Simulation summary

Q: What does DFT-r2SCAN give for tetragonal La2MgAu4Si3 (P-4m2)?
A: The Im ε_inter at ħω = 3 eV is 12 and the Im ε_inter at ħω = 5 eV is 7.9.

Q: What does DFT-r2SCAN give for cubic NbNiCuAl (F-43m)?
A: The Im ε_inter at ħω = 3 eV is 17 and the Im ε_inter at ħω = 5 eV is 8.7.

Task: estimate the r2SCAN+rVV10 result for monoclinic Ba2PdP (P2_1/m).
Answer: Im ε_inter at ħω = 3 eV 9.2 and Im ε_inter at ħω = 5 eV 6.1

Q: What does DFT-r2SCAN give for orthorhombic ScZr2Sb (Cmcm)?
A: The Im ε_inter at ħω = 3 eV is 14 and the Im ε_inter at ħω = 5 eV is 9.9.

Task: estimate the DFT-r2SCAN result for rhombohedral Ba2Pd6SiAs (R-3m).
Answer: Im ε_inter at ħω = 3 eV 10 and Im ε_inter at ħω = 5 eV 5.0

Task: estimate the DFT-r2SCAN result for cubic MnCoRhGe (F-43m).
Answer: Im ε_inter at ħω = 0.5 eV 22, Im ε_inter at ħω = 0.75 eV 6.4, Im ε_inter at ħω = 1 eV 5.4, Im ε_inter at ħω = 1.25 eV 8.0, Im ε_inter at ħω = 1.5 eV 11 and Im ε_inter at ħω = 2 eV 13

Task: estimate the DFT-r2SCAN result for orthorhombic Y6AgAu5 (Cmmm).
Answer: Im ε_inter at ħω = 0.5 eV 61, Im ε_inter at ħω = 0.75 eV 49, Im ε_inter at ħω = 1 eV 27, Im ε_inter at ħω = 1.25 eV 11, Im ε_inter at ħω = 1.5 eV 6.0 and Im ε_inter at ħω = 2 eV 5.1

Task: estimate the DFT-r2SCAN result for cubic Nb6InSi (Pm-3).
Answer: Im ε_inter at ħω = 0.5 eV 105, Im ε_inter at ħω = 0.75 eV 61, Im ε_inter at ħω = 1 eV 37, Im ε_inter at ħω = 1.25 eV 39, Im ε_inter at ħω = 1.5 eV 30 and Im ε_inter at ħω = 2 eV 25

Task: estimate the r2SCAN+rVV10 result for BaIrGeBi (P4/nmm).
Answer: Im ε_inter at ħω = 3 eV 7.6 and Im ε_inter at ħω = 5 eV 6.6

Q: What does DFT-r2SCAN give for tetragonal Sr8Mg (I4/mmm)?
A: The Im ε_inter at ħω = 3 eV is 2.7 and the Im ε_inter at ħω = 5 eV is 1.3.

Task: estimate the DFT-r2SCAN result for La4Mg3Zn (P4/mmm).
Answer: Im ε_inter at ħω = 3 eV 8.8 and Im ε_inter at ħω = 5 eV 5.2

Task: estimate the DFT-r2SCAN result for tetragonal Zr3Bi (P4/mmm).
Answer: Im ε_inter at ħω = 0.5 eV 65, Im ε_inter at ħω = 0.75 eV 45, Im ε_inter at ħω = 1 eV 30, Im ε_inter at ħω = 1.25 eV 33, Im ε_inter at ħω = 1.5 eV 30 and Im ε_inter at ħω = 2 eV 19

Task: estimate the DFT-r2SCAN result for tetragonal Mg3ZnIn2 (P4/mmm).
Answer: Im ε_inter at ħω = 0.5 eV 33, Im ε_inter at ħω = 0.75 eV 13, Im ε_inter at ħω = 1 eV 9.5, Im ε_inter at ħω = 1.25 eV 34, Im ε_inter at ħω = 1.5 eV 20 and Im ε_inter at ħω = 2 eV 28

Task: estimate the DFT-r2SCAN result for Pd4GeSe8 (R-3m).
Answer: Im ε_inter at ħω = 0.5 eV 30, Im ε_inter at ħω = 0.75 eV 22, Im ε_inter at ħω = 1 eV 20, Im ε_inter at ħω = 1.25 eV 23, Im ε_inter at ħω = 1.5 eV 27 and Im ε_inter at ħω = 2 eV 22

Q: What does DFT-r2SCAN give for rhombohedral Sc4PdAgZn2 (R-3m)?
A: The Im ε_inter at ħω = 3 eV is 9.0 and the Im ε_inter at ħω = 5 eV is 9.1.

Task: estimate the DFT-r2SCAN result for Y2Au4InGa3 (P-4m2).
Answer: Im ε_inter at ħω = 0.5 eV 57, Im ε_inter at ħω = 0.75 eV 37, Im ε_inter at ħω = 1 eV 20, Im ε_inter at ħω = 1.25 eV 15, Im ε_inter at ħω = 1.5 eV 18 and Im ε_inter at ħω = 2 eV 13